CO2-III, ε_[100] = -2.4%, uniaxial by r2SCAN-L => hole effective mass (harmonic mean over directions) 3.255 m0
monoclinic Cu8PtMn2 (C2/m, monoclinic) by PET-OMat-S (machine-learned potential) (remark: not the ground state; without LO-TO splitting) => top zone-centre optical mode 244 1/cm
tetragonal Ga4Ta2Sc (I4/mmm, tetragonal), biaxial ε∥ = +0.75%, (001) plane by LDA+SOC => density of states within about 0.2 eV of the Fermi energy 0.396 states/eV per atom, strain energy 1.820 meV atom⁻¹, avg. in-plane stress (+ = tension) 2.294 GPa
cubic Rh3Cr (Pm-3m, cubic) by mBEEF => total magnetic moment per atom 0.46 μ_B/atom
orthorhombic TaBiO4 (Cmcm, orthorhombic) by r2SCAN meta-GGA => calculated Eg 2.77 eV [experiment: TaBiO4 (phase not stated): band gap 2.7 eV]
orthorhombic Tl3RbI4 (Cmmm, orthorhombic) by WC => calculated smallest valence-to-conduction band gap at the same k-point 2.077 eV
orthorhombic PtCaO3 (Cmcm, orthorhombic) by r2SCAN0 => calculated Eg 4.03 eV
monoclinic ordered Li3Pb2Ta0.5Nb0.5N4 (C2, monoclinic) by rev-vdW-DF2 (remark: doubtful: it includes the strain energy of another functional's geometry) => enthalpy of formation -0.46 eV/atom
TaNbSe (I4mm) by DFT-LDA => density of states within about 0.4 eV of the Fermi energy 0.613 states/eV per atom
rhombohedral IrKSe2 (R-3m, rhombohedral) by DD-r2SCANH => calculated smallest valence-to-conduction band gap at the same k-point 2.003 eV
cubic double perovskite NbAlSr2O6, biaxial ε∥ = -1.5%, (001) plane by LMBJ => average electron effective mass 1.16 m0
monoclinic PbBaAs (P21/m, monoclinic) by AM05 => calculated Eg 0.00 eV
orthorhombic Pd2Nb (Immm, orthorhombic), biaxial ε∥ = -1.2%, (001) plane by PET-OMat-S (machine-learned potential) => strain energy 4.911 meV atom⁻¹, avg. in-plane stress (+ = tension) -4.120 GPa
trigonal CuBaSO6 (P312, trigonal) by GAM => enthalpy of formation -0.94 eV/atom
rhombohedral Tl4HgP4Te (R3m, rhombohedral) by MS0 => V/N 28.9 Å^3/atom
monoclinic PbCo (C2/m, monoclinic), using the CoSn cell parameters by HSE12 => density of states within about 0.2 eV of the Fermi energy 0.328 states/eV per atom
NaVS2 (R3m), -1% uniaxial strain along [11-20] by DFT-LDA (remark: not the ground state) => density of states within about 0.2 eV of the Fermi energy 1.007 states/eV per atom, mean magnitude of the group velocity on the Fermi surface 0.915 10⁵ m/s, spin polarization near EF 97.84 %, largest on-site spin moment 2.137 μB
monoclinic ordered SrTe0.8Se0.2 (C2/m, monoclinic) by HSE06 hybrid DFT => calculated Eg 2.50 eV
Nb8Rh (Fmmm) by MACE-MPA-0 (machine-learned potential) => minimum optical phonon frequency ω_min at the Γ point (imaginary modes negative) 109.3 1/cm
hexagonal BiAgCa (P-6m2, hexagonal) by DFT (PBEsol) => enthalpy of formation -0.52 eV/atom
cubic Rh7Nb (Fm-3m, cubic) by DFT (PBEsol) => density of states within about 0.2 eV of the Fermi energy 1.036 states/eV per atom
cubic TaSn2ScO6 (Fm-3m, cubic) by SCAN+rVV10 => hole effective mass (harmonic mean over directions) 0.404 m0, median optical transition energy 5.569 eV
Hf2Rh2GaAl (P-6m2) by r2SCAN meta-GGA => V/N 16.5 Å^3/atom
monoclinic Lu4Te3S4 (C2/m, monoclinic) by r2SCAN meta-GGA => V/N 26.3 Å^3/atom
μ-Ni7Ta6 by PET-OMat-S (machine-learned potential) (remark: without LO-TO splitting) => top zone-centre optical mode 343 1/cm
NiPtAu2Ag4 (Pm), -3% biaxial strain in the (001) plane by EAM (force field) => strain energy 23.53 meV atom⁻¹, avg. in-plane stress (+ = tension) -8.500 GPa
triclinic C8H10FNO (P-1, triclinic) by rVV10 => GH 6.79 GPa, Hill-averaged Young's modulus 17.67 GPa, Poisson's ratio (Voigt–Reuss–Hill average) 0.301
tetragonal Mo3Ta5 (P4/mmm, tetragonal) by PET-OMat-S (machine-learned potential) => enthalpy of formation -0.16 eV/atom
YZrNO2 (I212121), at 4 GPa by HSE06 hybrid DFT => calculated smallest valence-to-conduction band gap at the same k-point 4.059 eV, hole effective mass (harmonic mean over directions) 1.002 m0
cubic AlTe (Fm-3m, cubic), using the InTe cell parameters by DFT (PBEsol) => average nearest-neighbor distance ⟨dNN⟩ 3.070 angstrom, Al-site bond length averaged over the 6 nearest neighbours 3.070 angstrom
2H-CuScO2 (P63/mmc, hexagonal), +2.4% [1-100]/[11-20] shear strain by HSE06 hybrid DFT => calculated Eg 3.67 eV [experiment: unstrained CuScO2 (phase not stated): optical gap 3.3 eV]
tetragonal Cu7Fe (I4/mmm, tetragonal), using the FePd7 cell parameters by HSE06 hybrid DFT => calculated Eg 0.00 eV